Compound & Case & Method & Remark & Relative stability of the C interstitial (energy above the lowest-energy C state there) [eV] \\
\hline
interphase-boundary diffusion of C along the coincidence-matched Cu(111)/Ti(0001) interface & matched at 4:3 surface cells, rotated by 30°, Ti strained by -0.6% and -0.6% & RPBE & the same calculation in r2SCAN missed its lab check; an idealized interface; the defect probably lies lower away from the interface & 0.00 \\